rev-vdW-DF2 run on HCO(ads) on RuAl(110) with Al/Ru termination finished: shortest bond from adsorbate C to surface Ru = 2.00 Å, shortest bond from adsorbate C to surface Al = 2.55 Å, shortest bond from adsorbate O to surface Al = 1.89 Å, shortest bond from adsorbate O to surface Ru = 2.28 Å, C-H bond length within the adsorbate = 1.10 Å, C-O bond length within the adsorbate = 1.37 Å